{"compound": "4H-silicon carbide", "space_group": "P6_3mc, no. 186", "system": "defect pair of Mg incorporated on the Si sublattice and P incorporated on the C sublattice, 4H polytype, charge +1, spin 1, on the quasi-cubic site of C and the quasi-cubic site of Si, about Cs symmetry, nucleus: C with 4 Si at 1.87 to 1.90 Å, 2.84 Å from the atom with the most spin, mean of 2 alike", "method": "r2SCAN on HSE06 geometries", "remark": "in a test radical the isotropic part was over 25% off the all-electron value", "isotropic ¹³C hyperfine coupling a [MHz]": 9.20, "axial ¹³C hyperfine coupling b (A∥ = a + 2b) [MHz]": 4.43}
{"compound": "cubic diamond (carbon)", "system": "defect pair of a substitutional N impurity and a C vacancy, charge 0, spin 1/2, about Cs symmetry, nucleus: C with 4 C at 1.53 to 1.55 Å, 4.41 Å from the atom with the most spin", "method": "DD-PBE0 on HSE06 geometries", "remark": "may be spin-contaminated", "isotropic ¹³C hyperfine coupling a [MHz]": -24.3, "axial ¹³C hyperfine coupling b (A∥ = a + 2b) [MHz]": -3.85, "net spin on the atom (in its Voronoi cell) [electrons]": -0.031}